Zn<sub>2</sub>MnMgCl<sub>8</sub>, 2D form by PBE -> a 7.285 Å, b-axis lattice constant 12.63 Å, thickness d from the bottommost to the topmost atom 2.762 Å
WMoSi4 (space group C2/m), (100) surface, 3.9 Å film by PBEsol -> WF 4.45 eV
C, substitutional B in a sheet, in-plane strain ε<sub>xx</sub> = ε<sub>yy</sub> = +2%, 3.12% B by PBEsol -> thickness d from the bottommost to the topmost atom 0.000 Å, average distance from the dopant site to its 3 nearest neighbors 1.515 Å, per-atom area change ΔA/A<sub>0</sub> 0.000 %
Cr<sub>2</sub>MgO<sub>4</sub> (space group I4<sub>1</sub>/amd), neutral O vacancy defect, 28-atom supercell by PBE -> net spin magnetisation per cell 0.000 μ_B, largest atomic spin magnetic moment 3.243 μ_B